monoclinic C$_{2}$H$_{5}$N$_{3}$O$_{3}$ in Cc / rVV10 / computed min. direct gap: 3.241 eV
monoclinic Ti$_{5}$Pt$_{3}$Ni$_{2}$Ge$_{5}$ in C2, under 5 GPa pressure / HSE06 / cell parameter a: 12.85 Å / length of lattice vector b: 5.746 Å / c-axis length: 9.078 Å / density ρ: 9.101 g/cc / ⟨d$_{NN}$⟩: 2.449 Å / minimum first-shell coordination distance d$_{min}$ of Ni: 2.425 Å
monoclinic MoSn$_{3}$S$_{4}$Se$_{4}$ in Pm / vdW-DF-cx / density of electronic states g(E) within roughly 0.4 eV on either side of the Fermi level: 0.296 states/eV per atom
tetragonal silver aluminium oxide in I$\bar{4}$2d / PBEsol / enthalpy of formation: -1.88 eV/atom
rhombohedral CoGaB$_{2}$O$_{6}$ in R$\bar{3}$, FM state / LDA+U / maximum site-projected spin moment: 3.017 Bohr magnetons
Ag2HgSnS2Se2 in Fmm2 / TM (remark: doubtful) / absorption index k at 589 nm: 0.838
triclinic C$_{20}$H$_{10}$N$_{4}$O$_{2}$ in P$\bar{1}$, under 3 GPa pressure / LDA / computed min. direct gap: 1.055 eV
orthorhombic ordered Cd$_{0.5}$Zn$_{0.5}$CuO$_{2}$ in Imm2 / HSE06 / computed E$_{g}$: 0.00 eV
Al7AsSb6 in I-4m2 / DSH / computed E$_{g}$: 1.65 eV
hexagonal HfPdSb in P$\bar{6}$2m, ε$_{biax}$ = +1% in the (0001) plane, all other strains zero / BLYP / density of electronic states g(E) within roughly 0.2 eV on either side of the Fermi level: 0.771 states/eV per atom
monoclinic AgCu$_{2}$Ga$_{5}$ in Cm / PET-OMat-S (machine-learned potential) (remark: without LO-TO splitting) / highest phonon wavenumber at q = 0 (without LO–TO splitting): 204 cm-1
tetragonal CrZr$_{2}$NbN$_{4}$ in I$\bar{4}$m2, FM state / PBEsol / density of electronic states g(E) within roughly 0.4 eV on either side of the Fermi level: 0.427 states/eV per atom / spin polarisation in the vicinity of the Fermi level: 17.92 % / maximum site-projected spin moment: 2.663 Bohr magnetons
tetragonal NiPtCo$_{6}$ in P4/nmm / EAM (force field) / bulk modulus K: 183 GPa
orthorhombic CaCu$_{3}$InS$_{4}$ in Ama2 / AM05 / electron effective mass: 0.20 m_e
rhombohedral In$_{5}$N$_{3}$PAs in R3m / rMS-RPBEl (remark: doubtful: it includes the strain energy of another functional's geometry) / enthalpy of formation: 0.24 eV/atom
Mg3Pt2Cd2 in R-3m, on the lattice of Mg3Pt2In2 / r²SCAN / ⟨d$_{NN}$⟩: 2.702 Å / average distance from the Cd site to its 10 nearest neighbors: 2.934 Å